Calculations on NbZrCa2N4 [P2/m] with r²SCAN yield a C44 of 133 GPa, a C55 of 130 GPa, a C66 of 154 GPa, a C15 of -10.2 GPa, a C25 of 11.5 GPa and a C35 of -1.9 GPa. Calculations on IrLuSi [Pnma] with r²SCAN yield a C44 of 117 GPa, a C55 of 102 GPa and a C66 of 102 GPa. With r²SCAN, we obtain for Rh3AuAl4 [P4/mmm] a C11 of 310 GPa, a C12 of 135 GPa, a C13 of 147 GPa, a C33 of 243 GPa, a C44 of 89.9 GPa and a C66 of 97.8 GPa. With r²SCAN, we obtain for Zn4Mg2Ba3 [C2/m] a C46 of -3.5 GPa. With r²SCAN, we obtain for In3Sb5O12 [I-43m] a C11 of 146 GPa, a C12 of 47.4 GPa and a C44 of 29.1 GPa. Calculations on Pd4La3Ge2 [C2/m] with r²SCAN yield a C11 of 113 GPa, a C12 of 77.9 GPa, a C13 of 73.1 GPa, a C22 of 147 GPa, a C23 of 82.1 GPa and a C33 of 110 GPa. With r²SCAN, we obtain for Ni4Hf4Si7 [I4/mmm] a C11 of 353 GPa, a C12 of 117 GPa, a C13 of 92.3 GPa, a C33 of 338 GPa, a C44 of 93.1 GPa and a C66 of 129 GPa. Calculations on Pd4CuSn [C2/m] with r²SCAN yield a C11 of 248 GPa, a C12 of 154 GPa, a C13 of 98.8 GPa, a C22 of 189 GPa, a C23 of 143 GPa and a C33 of 260 GPa. With r²SCAN, we obtain for Y2VO8As [I-4m2] a C11 of 250 GPa, a C12 of 44.7 GPa, a C13 of 90.9 GPa, a C33 of 326 GPa, a C44 of 57.2 GPa and a C66 of 18.5 GPa. Calculations on C6H18N2O6S2Zn [C2/c] with r2SCAN+rVV10 yield a C11 of 18.2 GPa, a C12 of 11.5 GPa, a C13 of 14.0 GPa, a C22 of 30.0 GPa, a C23 of 26.3 GPa and a C33 of 70.6 GPa. With r²SCAN, we obtain for MgSrBaTeO6 [F-43m] a C11 of 221 GPa, a C12 of 85.2 GPa and a C44 of 101 GPa. Calculations on Nb2Sr3Li6O11 [Pmma] with r²SCAN yield a C11 of 192 GPa, a C12 of 52.7 GPa, a C13 of 58.6 GPa, a C22 of 193 GPa, a C23 of 61.5 GPa and a C33 of 182 GPa. With r²SCAN, we obtain for Cr3Cu2SbS8 [R-3m] a C11 of 156 GPa, a C12 of 59.9 GPa, a C13 of 56.0 GPa, a C33 of 180 GPa, a C44 of 45.6 GPa and a C14 of 7.6 GPa. With r²SCAN, we obtain for Ga2Au2AgCu2 [C2/m] a C46 of 6.6 GPa. With r2SCAN+U, we obtain for TlNiCo3O8 [C2/m] a C46 of 0.5 GPa. Calculations on Ni4LaSi2 [I4/mcm] with r²SCAN yield a C11 of 249 GPa, a C12 of 91.9 GPa, a C13 of 129 GPa, a C33 of 245 GPa, a C44 of 33.9 GPa and a C66 of 28.8 GPa.